Task: estimate the DFT-HSE06 result for Ti2CSi (P63/mmc) (+1.5% biaxial strain in the (0001) plane).
Answer: lowest ω$_{opt}$(Γ) (< 0 if imaginary) 121.1 1/cm

Task: estimate the DFT-PBEsol result for RbNaAuBi (Ama2).
Answer: lowest ω$_{opt}$(Γ) (< 0 if imaginary) 21.72 1/cm

Task: estimate the PBE0@PBE result for BeSO4 (I-4) (at 3 GPa).
Answer: calculated band gap 10.0 eV

Task: estimate the vdW-DF-cx result for ZnSiAs$_{2}$ (R3m, no. 160).
Answer: average volume per atom 22 Å³ per atom

Task: estimate the DFT-r2SCAN result for Ba$_{2}$ScSbO$_{6}$ (Fm$\bar{3}$m, no. 225) (+0.75% (001) biaxial strain).
Answer: lowest ω$_{opt}$(Γ) (< 0 if imaginary) 116.3 1/cm, relative permittivity ε$_{r}$ (electronic contribution, averaged over directions) 4.203, n$_{avg}$ (long-wavelength limit, mean over directions) 2.050 and Δn (n$_{e}$ − n$_{o}$) 0.003

Q: What does vdW-DF-C09 give for VPd2Au (P4/mmm)?
A: The ΔE$_{f}$ is -0.2 eV/atom.

Q: What does r2SCAN+SOC give for LaYPdCu (Amm2)?
A: The D(E) averaged from about 0.2 eV below to about 0.2 eV above E$_{F}$ is 0.743 states/eV per atom and the Fermi velocity averaged over the Fermi surface is 3.932 10⁵ m/s.

Q: What does DFT-r2SCAN give for Cd$_{6}$S$_{5}$Te (Cm, no. 8)?
A: The conduction-band effective mass is 0.13 m_e.

Task: estimate the DFT-HSE06 result for Cu₂AuMg (I4̄m2) (remark: doubtful: it includes the strain energy of another functional's geometry).
Answer: ΔE$_{f}$ -0.2 eV/atom

Task: estimate the DFT-r2SCAN result for YScAl$_{2}$N$_{4}$ (C2/m, no. 12) (ε$_{biax}$ = +2.4% in the (010) plane, all other strains zero).
Answer: mean nearest-neighbour distance 2.111 angstrom, shortest N–X distance (X in the first shell) 2.048 angstrom and longest N bond length in the first coordination shell 2.615 angstrom

Task: estimate the HSE03 result for KRb₃Cl₄F₄ (Amm2) (remark: doubtful).
Answer: hole effective mass (harmonic mean over directions) 3.651 m_e

Task: estimate the optB86b-vdW result for V2Cu2C (R-3m).
Answer: calculated band gap 0.0 eV

Task: estimate the optPBE-vdW result for SrGa$_{6}$ (P4/mmm, no. 123).
Answer: D(E) averaged from about 0.2 eV below to about 0.2 eV above E$_{F}$ 0.361 states/eV per atom

Task: estimate the DFT-r2SCAN result for CaCu$_{2}$SiS$_{4}$ (I$\bar{4}$2m, no. 121).
Answer: static k value 10

Task: estimate the DFT-r2SCAN result for Nb$_{3}$Ru (Immm, no. 71).
Answer: a-axis lattice constant 3.221 angstrom, lattice constant b 4.540 angstrom, c lattice constant 9.177 angstrom, calculated density 9.398 g/cm3 and mean nearest-neighbour distance 2.778 angstrom

Q: What does DFT-PBEsol give for Zr$_{2}$Cu$_{2}$GeSiAs$_{2}$ (P$\bar{4}$m2, no. 115)?
A: The ΔE$_{f}$ is -0.7 eV/atom.